When CoFeSiZn in P4/mmm (1 + 1 superlattice) is calculated with PET-OMat-S (machine-learned potential), the Hill-averaged shear modulus G$_H$ is 92.30 GPa, the modulus of elasticity (Hill average) is 235.1 GPa, the elastic stiffness constant C$_{11}$ is 306.1 GPa, the elastic stiffness constant C$_{12}$ is 93.56 GPa, the elastic stiffness constant C$_{13}$ is 135.9 GPa and the elastic stiffness constant C$_{33}$ is 220.8 GPa.

We ran PET-MAD-S 1.6 (machine-learned potential) on SrCaAgMg in Pm (1 + 1 superlattice) and found that its Hill-averaged shear modulus G$_H$ is 10.52 GPa, its modulus of elasticity (Hill average) is 27.66 GPa, its highest Gamma-point phonon wavenumber of the calculated cell is 210.1 cm^-1, its ν$_H$ is 0.314, its polycrystalline longitudinal elastic wave velocity v$_l$ is 3.428 km/s and its S-wave velocity of the polycrystalline material is 1.784 km/s.

We ran MACE-MPA-0 (machine-learned potential) on Ge$_2$HfNi$_2$Si$_2$Zr in Pmm2 (1 + 1 superlattice) and found that its Hill-averaged shear modulus G$_H$ is 78.57 GPa, its modulus of elasticity (Hill average) is 194.6 GPa, its highest Gamma-point phonon wavenumber of the calculated cell is 330.6 cm^-1, its ν$_H$ is 0.238, its polycrystalline longitudinal elastic wave velocity v$_l$ is 5.408 km/s and its S-wave velocity of the polycrystalline material is 3.171 km/s.

We ran EAM (force field) on Co$_3$Cu$_3$Pt$_2$ in R$\bar{3}$m (1 + 1 superlattice) and found that its Hill-averaged shear modulus G$_H$ is 52.97 GPa, its modulus of elasticity (Hill average) is 144.6 GPa, its ν$_H$ is 0.365, its polycrystalline longitudinal elastic wave velocity v$_l$ is 4.326 km/s, its S-wave velocity of the polycrystalline material is 1.997 km/s and its θ$_D$ from the mean sound velocity is 293.9 K.